Relaxed structures from a DFT study of the gas-phase abstraction Ir(EtCp)(CO)2 + Cl → Ir(cyclo[C(CH2CH2)CHCHCHCH])(CO)2 + HCl

They can include metastable forms and fragments. Learned potentials proposed many of the starting structures.

The reactants' complex (9 C, 1 Cl, 9 H, 1 Ir and 2 O atoms, doublet), relaxed in ωB97X-D3(BJ):
22
pbc="F F F"
Ir 0.296 1.052 -0.826
C -1.839 -1.815 0.431
H -2.294 -2.817 0.421
H -2 -1.363 -0.559
H -2.373 -1.22 1.19
C -0.344 -1.914 0.725
H 0.146 -2.506 -0.061
H -0.18 -2.438 1.683
C 0.359 -0.589 0.809
C -0.176 0.645 1.332
H -1.177 0.772 1.742
C 0.841 1.652 1.305
H 0.753 2.673 1.673
C 1.979 1.068 0.671
H 2.926 1.569 0.473
C 1.689 -0.313 0.394
H 2.35 -1.019 -0.107
C -1.426 1.463 -1.48
O -2.478 1.716 -1.837
C 1.117 1.924 -2.291
O 1.636 2.457 -3.153
Cl 0.196 -0.995 -2.538
